Calculated properties

r²SCAN gives scheelite-type silver pertechnetate (+2% strain applied along the [001] axis) a hole mass (harmonic mean over directions) of 2.222 m_e, an energy relative to the unstrained cell of 0.465 meV/atom and a uniaxial stress, positive in tension of 0.563 GPa.
GGA-PBE predicts that KScHf2O6 (#38) (at a pressure of 10 GPa) has a hole mass (harmonic mean over directions) of 1.771 m_e.
GGA-PBE predicts that thallium tetrafluoroaluminate (#140) (+1.5% equibiaxial strain in (110), other strain components zero) (remark: doubtful) has a hole mass (harmonic mean over directions) of 1.317 m_e.
GGA-PBEsol predicts that an ultrathin sheet of ordered W0.5Mo0.5STe has a hole mass (harmonic mean over directions) of 0.566 m_e.
GGA-PBEsol gives TaNbO5 (#10) (biaxial ε∥ = -1%, (100) plane) a hole mass (harmonic mean over directions) of 1.698 m_e, an energy relative to the unstrained cell of 2.683 meV/atom and a mean in-plane stress, positive in tension of -3.219 GPa.
r2SCAN+rVV10 gives indium sesquioxide (#152) (biaxial ε∥ = +1%, (11-20) plane) (remark: doubtful) a hole mass (harmonic mean over directions) of 2.010 m_e.
GGA-PBE gives RbNaSe (F-43m) (remark: doubtful) a hole mass (harmonic mean over directions) of 2.442 m_e.
GGA-PBEsol predicts that TiSiO4 (Cmmm) has a hole mass (harmonic mean over directions) of 1.773 m_e, a shear modulus (Hill average) of 149.6 GPa, a Young's modulus (Hill average) of 375.8 GPa, a Poisson's ratio (Hill average) of 0.256 and a longitudinal speed of sound in a polycrystal of 10.36 km/s.
WC gives indium(II) sulfide (#12) a hole mass (harmonic mean over directions) of 0.302 m_e.
GGA-PBEsol gives ordered BaHf0.25Zr0.25Ti0.5O3 (#139) (+1% equibiaxial strain in (001), other strain components zero) (remark: doubtful) a hole mass (harmonic mean over directions) of 1.207 m_e.
GGA-PBEsol predicts that ScH2F (#123) has a hole mass (harmonic mean over directions) of 0.641 m_e.
GGA-PBEsol predicts that Li4TiCO6 (#5) (biaxial ε∥ = -3%, (001) plane) (remark: doubtful) has a hole mass (harmonic mean over directions) of 2.317 m_e.